Calculated properties

We ran optB88-vdW//rev-vdW-DF2 in VASP on B31 NiSi and found that its formation energy is -0.42 eV/atom. As measured, it has a formation enthalpy of -85.3 kJ/mol (298 K).
When an In atom (with a share of the trapped electrons; neighbours O at 2.12, 2.24, 2.31 and 2.32 Å; nearest metal In at 3.04 Å; 1.41 Å from the defect) at an O vacancy (charge 0; the missing O was bonded to 3 In; nearest metals In at 1.4 Å, In at 2.1 Å, In at 2.4 Å, In at 3.3 Å and In at 3.3 Å) in non-crystalline In-Zn oxide of metal composition In:Zn = 2:1 is calculated with LAK ΔSCF on r2SCAN geometries (remark: not checked against measurements; a learned potential made the glass), the In 3d binding energy relative to the average for indium in the defect-free film is -0.02 eV.
We ran LAK on Mn5Si3-type Zr5Si3 (P63/mcm) (r2SCAN structure) and found that its ρλ along the a axis at constant λ is 32.9 ×10⁻¹⁶ Ω m², its ρ₀λ product along c (constant mean free path approximation) is 18.6 ×10⁻¹⁶ Ω m² and its constant-mean-free-path ρλ (harmonic mean over the three principal axes) is 26.2 ×10⁻¹⁶ Ω m².
When the reaction Mo((CH3)3CN)2(N(CH3)2)2* → Mo((CH3)3CN)(N(CH3)2)2* + (CH3)3CN* on Mo(110) precovered with 4.6 NH per nm² (cell cross-section 1.75 nm^2) is calculated with rev-vdW-DF2 (remark: this method missed its lab check on clean surfaces' barriers), the activation barrier relative to the adsorbed reactant is 0.64 eV, the transition-state energy referenced to the vapour-phase reactant is -2.87 eV and the change in apparent activation energy relative to the clean surface, both measured from the gas phase is 1.35 eV.
When an O atom (bonded to 4 In; 3.00 Å from the defect) at interstitial H (charge +1; as a hydroxyl; nearest metals In at 2.9 Å, In at 2.9 Å, In at 2.9 Å, In at 3.1 Å and In at 3.1 Å) in a-In2O3 is calculated with DFT-r2SCAN (remark: such values missed their lab check; a learned potential made the glass), the electric quadrupole coupling constant C_Q of the O-17 nucleus is 3.09 MHz and the quadrupolar asymmetry parameter ηQ is 0.32.
When a F interstitial in W (No. 223) (lowest-energy site, F coordinated by 5 W, relative to gas-phase F2) is calculated with PBEsol on rescaled r2SCAN geometries (remark: not checked against measurements), the E_sol (no ZPE) is 2.04 eV and the ZPE-corrected solution energy (ZPE from r2SCAN) is 2.08 eV.
We ran r2SCAN ΔSCF on r2SCAN+rVV10 geometries on a Si atom (bonded to 3 H, and to 2 Cu of the surface; one of 2 alike) of intact adsorbed Si3H8 on clean (111) surface of copper (surface coverage 1.14 nm⁻²) (remark: not checked against measurements; partly dissociated, with a bond stretched by over 18%) and found that its Si 2p3/2 core-electron binding energy shift (ΔCEBE) from Si attached to 3 H and another Si in an isolated Si3H8 molecule, with the adsorbate-free slab's work function added is -1.79 eV, its initial-state Si 2p3/2 CLS vs Si bonded to 3 H and Si in Si3H8(g), with the adsorbate-free surface work function Φ added is 1.10 eV and its final-state relaxation component of the Si 2p3/2 chemical shift referenced to Si bonded to 3 H and Si in the free Si3H8 molecule after adding the work function of the surface without the adsorbate is -2.89 eV.
When an O atom (bonded to 2 In and 1 Zn at 1.96 to 2.07 Å) in amorphous InGaZnO4 (cooled at 3 K/ps) (defect-free, quenched sample 4) is calculated with HSE06 on r2SCAN geometries (remark: such values missed their lab check; a learned potential made the glass), the electric quadrupole coupling constant C_Q of the O-17 nucleus is 4.55 MHz.